Computed values

| compound | symmetry | theory | formation energy [eV atom⁻¹] | lab value |
|---|---|---|---|---|
| EuY2Sc2HfO8(O2)2 | Cm | DFT (r2SCAN) | -3.12 | - |
| Th3As4 | R-3m | r2SCAN+rVV10 | -1.28 | - |
| V2MnTl3KTeO12 | P1 | DFT (r2SCAN) | -1.81 | - |
| TlMgI3 | Pnma | DFT (r2SCAN) | -1.04 | - |
| Ag2Ga | P-62m | DFT (r2SCAN) | -0.01 | - |
| V3AlCd2Ag2O12 | Cc | DFT-PBEsol | -1.89 | - |
| W20Ta14CsSb4 | P4/mmm | DFT (r2SCAN) | -0.10 | - |
| N8H32ClO32I7 | P-4 | HSE06+D3 | -0.39 | - |
| ZrSrBaO4 | P-421m | DFT (r2SCAN) | -3.40 | - |
| Al8OsRe7Si8 | I4mm | DFT (r2SCAN) | -0.49 | - |
| CuNi4O5 | Pnnm | r2SCAN+U | -1.12 | - |
| bismuth titanate (Bi4Ti3O12) | Cc | hybrid DFT (HSE06) | -2.12 | - |
| wurtzite-derived orthorhombic zinc tin nitride | Pna21 | r2SCAN+rVV10 | -0.15 | - |
| Nb18Sb11Te31 | P3m1 | r2SCAN+rVV10 | -0.21 | - |
| LiP3 | I212121 | r2SCAN+rVV10 | -0.23 | - |
| MnRbN2 | Cmce | DFT (r2SCAN) | -0.36 | - |
| TiScYCaO6 | Pc | DFT (r2SCAN) | -3.65 | - |
| Sr4AgInTe2O12 | P-1 | DFT (r2SCAN) | -2.12 | - |
| Ga4Li3SbTe6 | R3 | DFT (r2SCAN) | -0.67 | - |
| barium trimolybdate (BaMo3O10) | P21/c | hybrid DFT (HSE06) | -2.16 | - |
| Pb4Au3NiLa4 | P-43m | DFT (r2SCAN) | -0.77 | - |
| Nb6Ti5ZnO26 | P2/m | DFT (r2SCAN) | -2.97 | - |
| CaGe2O5 | P-1 | DFT (r2SCAN) | -2.28 | - |
| Mo4VBa5O20 | P-1 | r2SCAN+U | -2.63 | - |
| AlGaAg2Se4 | I-4 | HSEsol | -0.66 | - |
| arsenic telluride (As2Te3) | Pnn2 | r2SCAN+rVV10 | 0.02 | As2Te3 (C2/m): formation enthalpy = -9 kcal/mol (298 K) |
| Os3Si4P3 | Im-3m | DFT (r2SCAN) | -0.33 | - |
| Bi2PbO6 | P-31m | DFT (r2SCAN) | -0.99 | - |
| RbGe4Nb16Te16 | C2/m | r2SCAN+rVV10 | -0.63 | - |
| BiRuNb | F-43m | HSEsol | -0.28 | - |
| Ga9Cs7S16 | P2 | r2SCAN+rVV10 | -1.15 | - |
| Li2Si4O9 | C2/c | DFT (r2SCAN) | -2.90 | - |